| compound | symmetry | system | theory | average DOS within approximately ±0.4 eV of the Fermi level [states/eV per atom] |
|---|---|---|---|---|
| Li₂AgBi | F4̄3m | - | AM05 | 0.094 |
| LaCu₂Ge₂ | I4/mmm | neutral vacancy on the germanium sublattice (V_Ge), periodic cell with 25 atoms | r²SCAN | 0.327 |
| Nb₅Te₄ | I4/m | neutral carbon interstitial defect (Cᵢ), periodic cell with 27 atoms | LDA | 0.621 |
| ordered Ta₃Sn₀.₅Si₀.₅ | Pm3̄ | - | r²SCAN | 0.915 |
| Ga₂Sb₂SeSTe₄ | Imm2 | - | GGA-PBE | 0.368 |
| MoAs | P63/mmc | neutral Mo vacancy (site 2 of 2), 32-atom cell | GGA-PBEsol | 0.488 |
| TiVGe₄ | F222 | - | r²SCAN | 0.443 |
| Zr2Si | I4/mcm | Ge substituting for Si, 1 in 8 | GGA-PBE | 0.564 |
| TaW₂C₃ | P6̄m2 | neutral vacancy on the tungsten sublattice (V_W), periodic cell with 24 atoms | GGA-PBEsol | 0.390 |
| NiAl₃ | R3̄m | cadmium dopant on an aluminum site (Cd_Al) (3-fold site), 3.7% Cd doping | GGA-PBE | 0.353 |
| MoTaTe₄ | P6̄m2 | neutral interstitial tellurium (Teᵢ), periodic cell with 24 atoms | r2SCAN+rVV10 | 0.263 |
| TiTaSi4 | Amm2 | Ge substituting for Si (site 4 of 4), 12.5% Ge | r²SCAN | 0.406 |